DFT results

1. Ni23Zr6 [Fm-3m, #225]: r2SCAN+rVV10 (remark: the magnetic order is undecided) net moment 0.1 μB/atom
2. Bi2Ba3TeO9 [P-3c1, #165]: DFT-r2SCAN net moment 0.0 μB/atom
3. Zr26PtP27 [Fm-3m]: DFT-r2SCAN net moment 0.0 μB/atom
4. Pa4Al3 [P6/mmm]: DFT-r2SCAN net moment 0.0 μB/atom
5. Zr2B [I4/m, #87]: DFT-r2SCAN net moment 0.0 μB/atom
6. Bi2ErO4I [P4/mmm, #123]: DFT-r2SCAN (remark: 4f moments left out) net moment 0.0 μB/atom
7. AgC2N3 [P3121, #152]: r2SCAN+rVV10 net moment 0.0 μB/atom
8. MnP-type PtGe [Pnma]: DFT-r2SCAN net moment 0.0 μB/atom